DFT results

Crystal & Method & Remark & Result \\
\hline
film of P4$_{2}$/mnm magnesium hydride (100) on Pa-3 zinc diselenide (100) & r2SCAN+rVV10 with HSE06 band edges & - & band offset VBM(MgH$_{2}$) − VBM(ZnSe$_{2}$) -2.72 eV; band offset CBM(MgH$_{2}$) − CBM(ZnSe$_{2}$) 0.502 eV \\
film of R-3m thallium bismuth telluride (10-14) on P-4m2 HgCdTe$_{2}$(100) [zincblende (110)], lattice match 3 & r2SCAN+rVV10 with HSE06 band edges & - & band offset VBM(TlBiTe$_{2}$) − VBM(HgCdTe$_{2}$) 0.0266 eV; band offset CBM(TlBiTe$_{2}$) − CBM(HgCdTe$_{2}$) -0.209 eV \\
film of P-4m2 Si$_{3}$Ge(112) [diamond structure (110)] on Pmc2$_{1}$ AlGaN$_{2}$(100) [wurtzite (11-20)] & r2SCAN+rVV10 with HSE06 band edges & - & band offset VBM(Si$_{3}$Ge) − VBM(AlGaN$_{2}$) 2.33 eV; band offset CBM(Si$_{3}$Ge) − CBM(AlGaN$_{2}$) -1.23 eV \\
film of Fm-3m germanium telluride (110) on Fd-3m lanthanum hafnate (110) & r2SCAN+rVV10 with HSE06 band edges & - & band offset VBM(GeTe) − VBM(La$_{2}$Hf$_{2}$O$_{7}$) 3.23 eV; band offset CBM(GeTe) − CBM(La$_{2}$Hf$_{2}$O$_{7}$) -2.40 eV \\
film of I-42d cadmium tin phosphide (110) on Pm-3m barium stannate (110) & r2SCAN+rVV10 with HSE06 band edges & - & band offset VBM(CdSnP$_{2}$) − VBM(BaSnO$_{3}$) 2.43 eV; band offset CBM(CdSnP$_{2}$) − CBM(BaSnO$_{3}$) 1.05 eV \\
Pnma NdScO3(001) on P-4m2 AlGaAs2(112) [zincblende (110)], fit 4 & r2SCAN+rVV10 with HSE06 band edges & 4f levels left out & band offset VBM(NdScO$_{3}$) − VBM(AlGaAs$_{2}$) -3.00 eV; band offset CBM(NdScO$_{3}$) − CBM(AlGaAs$_{2}$) 1.37 eV \\
I4/mmm Ba4As2O(101) on P-3m1 CaMg2Sb2(0001) & r2SCAN+rVV10 with HSE06 band edges & - & band offset VBM(Ba$_{4}$As$_{2}$O) − VBM(CaMg$_{2}$Sb$_{2}$) 0.000155 eV; band offset CBM(Ba$_{4}$As$_{2}$O) − CBM(CaMg$_{2}$Sb$_{2}$) -0.0416 eV \\
film of Cmc2$_{1}$ rubidium trisulfide (100) on Fd-3m silicon(110), lattice match 4 & r2SCAN+rVV10 with HSE06 band edges & - & band offset VBM(Rb$_{2}$S$_{3}$) − VBM(Si) -0.151 eV; band offset CBM(Rb$_{2}$S$_{3}$) − CBM(Si) 1.13 eV \\